Computed values

Ba$_3$Mg$_2$Sb$_4$ (space group C2/m) was studied in r2SCAN+rVV10, where its reflectance (λ = 450 nm) equals 40 %, its reflectance (λ = 550 nm) equals 36 %, its reflectance (λ = 633 nm) equals 36 % and its reflectance (λ = 650 nm) equals 35 %.

Within r2SCAN meta-GGA, ScZrAu2 (space group P4/mmm) is found to have a ħω_p (intraband, unscreened) of 4.69 eV, a lowest unscreened intraband plasma energy over electric-field directions of 3.04 eV, an energy of the lowest plasmon mode of 12.15 eV, a plasmonic figure of merit −ε′/ε″ at 633 nm of 0.51, a fraction of incident sunlight absorbed by an opaque specimen of 42 % and a T$_{lum}$ (film thickness 10 nm) of 46 %.